Task: estimate the r²SCAN result for SrCoTeO5 (C2/c, no. 15).
Answer: calculated bandgap 0.8 eV

Q: What does GGA-PBEsol give for a Ga4SiO8(1 1 0) slab (C2/m, no. 12) (thickness t = 8.5 Å)?
A: The calculated lowest direct band-gap energy E_dir is 2.191 eV.

Task: estimate the r²SCAN result for a Ca2Pt2GaSn3(0 1 0) slab (Cm, no. 8) (thickness t = 8.7 Å).
Answer: DOS near EF (about ±0.2 eV) 0.369 states/eV per atom

Task: estimate the HSE result for a MnCo3(1 0 0) slab (I4/mmm, no. 139) (thickness t = 6.9 Å).
Answer: DOS near EF (about ±0.2 eV) 0.191 states/eV per atom, near-EF spin polarization -0.12 % and maximum site-projected spin moment 4.123 Bohr magnetons

Task: estimate the r²SCAN result for Ba4GaGe7 (P-6m2, no. 187).
Answer: formation energy per atom -0.6 eV atom⁻¹

Task: estimate the r2SCAN-L result for Cu2CdAlTe4 (Fmm2).
Answer: calculated bandgap 0.0 eV

Task: estimate the HSE12 result for a neutral Te-on-In antisite in a sheet of AuInTe2 (32-atom cell).
Answer: IP 5.4 eV

Task: estimate the GGA-PBEsol result for a (10-10) film of SmCd2 (about 9 Å thick).
Answer: a 3.268 Å, b-axis lattice constant 5.054 Å, avg. NN distance rNN 3.048 Å and vertical height h between the lowest and highest atoms 7.377 Å

Q: What does r²SCAN give for a HfTiCu(1 1 0) slab (I4mm, no. 107) (thickness t = 10.7 Å)?
A: The DOS near EF (about ±0.2 eV) is 1.014 states/eV per atom.

Q: What does GGA-PBEsol give for the neutral N interstitial (N(i)) in Mg2Ni3Si (R-3m, no. 166) (24-atom host supercell)?
A: The DOS near EF (about ±0.4 eV) is 0.461 states/eV per atom.

Task: estimate the DFT-LDA result for a Sc6PtTe2(10-10) slab (P-62m, no. 189) (thickness t = 13.4 Å).
Answer: work function Φ 2.8 eV

Q: What does r²SCAN give for a NbMoPd4(1 1 0) slab (Pmmm, no. 47) (thickness t = 6.8 Å)?
A: The surface formation energy is 2.0 J m⁻².

Q: What does r²SCAN give for Ba3Pb5Si4O16 (Pm, no. 6) (remark: doubtful)?
A: The harmonic average of the effective mass of holes over crystal directions is 4.029 mₑ.

Task: estimate the EV93 result for Al at the Be position (AlBe) in K2SrBe2F8 (R-3m, no. 166) (1 out of 8).
Answer: calculated max. energy gap near EF 7.459 eV and calculated E_LUMO − E_HOMO 0.000 eV

Task: estimate the HSE result for an Y2ScZr3N6(0 1 0) slab (C2/m, no. 12) (thickness t = 14.7 Å).
Answer: DOS near EF (about ±0.2 eV) 0.318 states/eV per atom

Q: What does r2SCAN+D3(BJ)+SOC give for SnZnSe2 (P6_3mc, no. 186)?
A: The calculated max. energy gap near EF is 0.764 eV and the calculated E_LUMO − E_HOMO is 0.764 eV.

Q: What does mBEEF give for the neutral O interstitial (O(i)) in SrMgRh4 (F-43m, no. 216) (vs. pure elements, 24 atoms/cell) (remark: doubtful: it includes the strain energy of another functional's geometry)?
A: The defect formation enthalpy ΔHf is -1.9 eV.

Task: estimate the HSE result for a neutral Zn vacancy (VZn) (site 2 of 3) in Zn6Se5Te (P31m, no. 157) (36-atom host supercell) (remark: doubtful: a missing or small moment may come from starting with too little spin, or none).
Answer: total magnetic moment per cell 0.000 Bohr magnetons and maximum site-projected spin moment 0.002 Bohr magnetons

Task: estimate the PBEsol+DMFT result for Mg2MnO3 (C2/m, no. 12).
Answer: maximum long-time d-shell magnetic moment in the paramagnetic phase 4.843 Bohr magnetons and maximum equal-time d-shell moment 4.858 Bohr magnetons

Q: What does DD-RSH-CAM give for Ca4Al5NiO13 (P1, no. 1) (small pair separation)?
A: The calculated max. energy gap near EF is 7.394 eV, the calculated E_LUMO − E_HOMO is 7.394 eV, the total magnetic moment per cell is 6 Bohr magnetons and the maximum site-projected spin moment is 2.441 Bohr magnetons.

Task: estimate the PET-OMat-S (machine-learned potential) result for Sc2TaV5Ru8 (I4/mmm, no. 139).
Answer: bulk modulus B 203 GPa

Task: estimate the HSE06+D3 result for a two-dimensional structure of HfTiS4 (C2/m, no. 12) (2-layer slab).
Answer: calculated bandgap 1.2 eV

Q: What does GGA-PBEsol give for Cd4O2TeSe (I-4, no. 82)?
A: The V/N is 22 Å^3/atom.

Task: estimate the GGA-PBEsol result for Ba2MgS2I2 (I4/mmm, no. 139).
Answer: Debye temperature derived from elastic moduli 214.3 K